First-principles data

BAl<sub>2</sub>PAs<sub>2</sub> (space group I-4m2, tetragonal) | PBEsol | elastic stiffness c13 64.76 GPa | elastic stiffness c33 167.4 GPa | elastic stiffness c44 64.16 GPa | ν<sub>VRH</sub> 0.256 | empirical Vickers hardness estimate 8.098 GPa | aggregate compressional wave velocity V<sub>P</sub> 6.738 km s⁻¹
Zn2InN (space group R-3m) | PBEsol | elastic stiffness c13 46.81 GPa | elastic stiffness c33 117.0 GPa | elastic stiffness c44 29.63 GPa | unscreened plasma energy averaged over polarisation directions 5.185 eV | basal-plane Drude plasma energy ħω_p 5.635 eV | orientation-averaged ρλ product 15.08 10⁻¹⁶ Ω m²
CdAl<sub>4</sub>As<sub>4</sub>S (space group R3m, rhombohedral) | PBEsol | elastic stiffness c13 39.77 GPa | elastic stiffness c33 134.3 GPa | elastic stiffness c44 29.39 GPa | ν<sub>VRH</sub> 0.289 | aggregate compressional wave velocity V<sub>P</sub> 5.410 km s⁻¹ | transverse sound velocity v<sub>t</sub> of the polycrystalline aggregate 2.945 km s⁻¹
LiBa<sub>4</sub>AuC<sub>2</sub>O<sub>10</sub> (space group I-42m, tetragonal) | HSE06 | elastic stiffness c13 42.04 GPa | elastic stiffness c33 105.2 GPa | elastic stiffness c44 23.33 GPa | ν<sub>VRH</sub> 0.300 | aggregate compressional wave velocity V<sub>P</sub> 4.365 km s⁻¹ | transverse sound velocity v<sub>t</sub> of the polycrystalline aggregate 2.332 km s⁻¹
ScZrP<sub>2</sub> (space group R-3m, rhombohedral) | PBEsol | elastic stiffness c13 90.08 GPa | elastic stiffness c33 190.9 GPa | elastic stiffness c44 104.5 GPa | unscreened plasma energy averaged over polarisation directions 5.280 eV | basal-plane Drude plasma energy ħω_p 5.380 eV | ω<sub>p</sub> ∥ c 5.073 eV
Ag<sub>3</sub>NbS<sub>3</sub>Se (space group R3m, rhombohedral) | PBEsol | elastic stiffness c13 22.43 GPa | elastic stiffness c33 38.97 GPa | elastic stiffness c44 20.21 GPa | ν<sub>VRH</sub> 0.289 | aggregate compressional wave velocity V<sub>P</sub> 3.218 km s⁻¹ | transverse sound velocity v<sub>t</sub> of the polycrystalline aggregate 1.752 km s⁻¹
Al<sub>3</sub>SbAs<sub>2</sub> (space group I-4m2, tetragonal) | PBEsol | elastic stiffness c13 48.71 GPa | elastic stiffness c33 95.22 GPa | elastic stiffness c44 45.07 GPa | ν<sub>VRH</sub> 0.269 | empirical Vickers hardness estimate 5.325 GPa | aggregate compressional wave velocity V<sub>P</sub> 5.333 km s⁻¹
Cs<sub>2</sub>HgS<sub>2</sub> (space group I4/mmm, tetragonal) | PBEsol | elastic stiffness c13 7.39 GPa | elastic stiffness c33 31.95 GPa | elastic stiffness c44 0.82 GPa | ν<sub>VRH</sub> 0.375